DFT results

GGA-PBEsol run on PbTiSr2O6 (P2_1/c), neutral point defect V(Pb), 40-atom supercell finished: total spin magnetic moment of the cell = 4 μ_B, maximum spin magnetic moment on a single atom = 0.626 μ_B
GAM run on HgCd7S2Se6 (P3m1), neutral point defect Hg(S) (next to 3 Cd and 1 Hg), 32-atom supercell finished: total spin magnetic moment of the cell = 0.099 μ_B, maximum spin magnetic moment on a single atom = 0.011 μ_B